Calculated properties

At the r2SCAN meta-GGA level, Li2Mg4CoAu (R-3m) (+2.4% uniaxial strain along [0001]) shows a D(E) averaged from about 0.2 eV below to about 0.2 eV above E_F of 0.503 states/eV per atom.
At the DFT-LDA level, monoclinic RuNi₃Ge₂Si₂ (Pm, no. 6) shows a D(E) averaged from about 0.2 eV below to about 0.2 eV above E_F of 0.246 states/eV per atom.
At the r2SCAN+rVV10 level, rhombohedral GeSb₂S₄ (R3̄m, no. 166) shows a D(E) averaged from about 0.2 eV below to about 0.2 eV above E_F of 0.370 states/eV per atom.
According to LDA (VWN), tetragonal lithium iron phosphide (LiFeP) (P4/nmm, no. 129) (+1.5% uniaxial strain along [001]) has a D(E) averaged from about 0.2 eV below to about 0.2 eV above E_F of 0.509 states/eV per atom.
At the DFT (PBEsol) level, rhombohedral W-Ni compound WNi (R3̄m, no. 166) shows a D(E) averaged from about 0.2 eV below to about 0.2 eV above E_F of 1.090 states/eV per atom and a Fermi velocity averaged over the Fermi surface of 4.260 10⁵ m/s.
According to DFT (PBE), rhombohedral Ga₂TeS (R3̄m, no. 166) has a D(E) averaged from about 0.2 eV below to about 0.2 eV above E_F of 0.459 states/eV per atom and a Fermi velocity averaged over the Fermi surface of 7.954 10⁵ m/s.
According to r2SCAN meta-GGA, orthorhombic Mn-Fe-Pt-Ni compound MnFePtNi₅ (Immm, no. 71) (+2% uniaxial strain along [001], other dimensions held) has a D(E) averaged from about 0.2 eV below to about 0.2 eV above E_F of 0.457 states/eV per atom, a spin polarization around the Fermi energy of -35.96 % and a highest spin moment of any atom of 3.617 μB.
At the PW91 level, IrCu (Pm-3m) shows a D(E) averaged from about 0.2 eV below to about 0.2 eV above E_F of 1.751 states/eV per atom and a Fermi velocity averaged over the Fermi surface of 3.122 10⁵ m/s.
According to DFT (PBE), tetragonal Rh-Co-Al compound RhCoAl₂ (P4/mmm, no. 123) has a D(E) averaged from about 0.2 eV below to about 0.2 eV above E_F of 0.336 states/eV per atom, a Fermi velocity averaged over the Fermi surface of 3.739 10⁵ m/s, a spin polarization around the Fermi energy of 29.65 % and a highest spin moment of any atom of 0.322 μB.
At the DFT (PBEsol) level, tetragonal Ir-Cu-Al compound IrCuAl₄ (P4/mmm, no. 123) shows a D(E) averaged from about 0.2 eV below to about 0.2 eV above E_F of 0.418 states/eV per atom.
At the r2SCAN+SOC level, cubic Th-La compound ThLa (Pm3̄m, no. 221) shows a D(E) averaged from about 0.2 eV below to about 0.2 eV above E_F of 2.110 states/eV per atom and a Fermi velocity averaged over the Fermi surface of 3.294 10⁵ m/s.
According to DFT (PBE), rhombohedral nickel sulfide (Ni₃S₂) (R32, no. 155) has a D(E) averaged from about 0.2 eV below to about 0.2 eV above E_F of 0.420 states/eV per atom.
According to r2SCAN meta-GGA, rhombohedral Ni-Cu-In compound Ni₃Cu₃In₂ (R3̄m, no. 166) has a D(E) averaged from about 0.2 eV below to about 0.2 eV above E_F of 0.548 states/eV per atom.
At the DFT (PBEsol) level, hexagonal Zr-Al compound Zr₄Al₃ (P6/mmm, no. 191) (-2.4% biaxial strain in the (0001) plane) shows a D(E) averaged from about 0.2 eV below to about 0.2 eV above E_F of 0.554 states/eV per atom, an E_strain of 17.60 meV per atom and an average in-plane normal stress (+ tensile, − compressive) of -6.236 GPa.
According to rev-vdW-DF2, orthorhombic PbSnSbF (Amm2, no. 38) has a D(E) averaged from about 0.2 eV below to about 0.2 eV above E_F of 0.423 states/eV per atom and a Fermi velocity averaged over the Fermi surface of 6.041 10⁵ m/s.
According to DFT (PBEsol), Ru has a D(E) averaged from about 0.2 eV below to about 0.2 eV above E_F of 0.763 states/eV per atom and a Fermi velocity averaged over the Fermi surface of 7.009 10⁵ m/s.